First-principles data

DD-PBE0 on HSE06 geometries run on monoclinic HfO2 (space group P21/c), Ir on Hf's site, charge -2, spin 1/2, about C1 symmetry, nucleus: O with 3 Hf at 2.04 to 2.13 Å, 3.03 Å from the atom with the most spin (remark: this charge is never the stable one; the sign means little, as η is near 1) finished: quadrupole coupling eQVzz/h of ¹⁷O = 0.71 MHz
r²SCAN on HSE06 geometries run on alpha-Al2O3, N_O-Si_Al, charge -1, spin 1/2, about C1 symmetry, nucleus: O with 3 Al at 1.78 to 1.90 Å, 2.36 Å from the atom with the most spin (remark: this charge is never the stable one) finished: quadrupole coupling eQVzz/h of ¹⁷O = 2.28 MHz, net spin on the atom (in its Voronoi cell) = 0.070 electrons
r²SCAN on HSE06 geometries run on monoclinic ZrO2 (space group P21/c), Y on Zr's site next to interstitial H, charge -1, spin 1/2, about C1 symmetry, nucleus: O with 4 Zr at 2.15 to 2.29 Å, 2.15 Å from the atom with the most spin (remark: this charge is never the stable one) finished: quadrupole coupling eQVzz/h of ¹⁷O = -0.38 MHz, net spin on the atom (in its Voronoi cell) = 0.070 electrons